DFT results

compound & symmetry & case & method & remark & result \\
\hline
ordered In₀.₂₅Ga₀.₇₅Se₀.₇₅S₀.₂₅ & P3m1 & ε_biax = +2% in the (0001) plane, all other strains zero & PET-OMAD-S+D3(BJ) (machine-learned potential) & - & E_strain 6.779 meV atom⁻¹; half-trace of the in-plane stress tensor (compression negative) 2.248 GPa \\
zinc-blende mercury selenide & - & ε_biax = +2.4% in the (111) plane & MACE-MPA-0 (machine-learned potential) & - & E_strain 8.309 meV atom⁻¹; half-trace of the in-plane stress tensor (compression negative) 1.775 GPa \\
α-quartz silica & P3₂21 & ε_biax = +1.5% in the (112̄0) plane, all other strains zero & non-SCC DFTB (tight binding) & - & E_strain 1.215 meV atom⁻¹; half-trace of the in-plane stress tensor (compression negative) 1.086 GPa \\
CaF2 & Fm-3m & -1% biaxial strain in the (001) plane & DFT-PBE & - & E_strain 1.598 meV atom⁻¹; half-trace of the in-plane stress tensor (compression negative) -1.794 GPa \\
RuPt intermetallic & P4/mmm & ε_biax = +1.6% in the (001) plane & DFT (r2SCAN) & doubtful & E_strain 9.745 meV atom⁻¹ \\
ordered Mg₀.₅Zn₀.₅O & R3̄m & -1.6% strain applied along the [11̄00] axis & rev-vdW-DF2 & - & E_strain 1.974 meV atom⁻¹; applied uniaxial stress (σ > 0 for tension) -3.894 GPa \\
B2 TiRu & Pm3̄m & +3% strain applied along the [001] axis & DFT-PBE & doubtful & E_strain 12.09 meV atom⁻¹ \\
cobalt chromate & Cmcm & ε_biax = +0.8% in the (010) plane & MACE-MPA-0 (machine-learned potential) & - & E_strain 0.712 meV atom⁻¹; half-trace of the in-plane stress tensor (compression negative) 1.099 GPa \\
tungsten molybdenum silicide (W₂MoSi₆) & C222 & ε_biax = +1% in the (001) plane, all other strains zero & PBE0 & doubtful: it includes the strain energy of another functional's geometry & E_strain 7.214 meV atom⁻¹ \\
Zn7S2Se5 & R3m & +2.25% uniaxial strain along [0001], other dimensions held & DFT (LDA) & - & E_strain 4.411 meV atom⁻¹; applied uniaxial stress (σ > 0 for tension) 2.959 GPa \\
ordered Zr₀.₅Hf₀.₅O₂ & P4̄m2 & ε_biax = +2% in the (001) plane & DFT-PBE & - & E_strain 14.56 meV atom⁻¹; half-trace of the in-plane stress tensor (compression negative) 10.28 GPa \\
Co3Ni2Si10 & C2/m & +3% uniaxial strain along [010], other dimensions held & MACE-MPA-0 (machine-learned potential) & - & E_strain 10.06 meV atom⁻¹; applied uniaxial stress (σ > 0 for tension) 7.802 GPa \\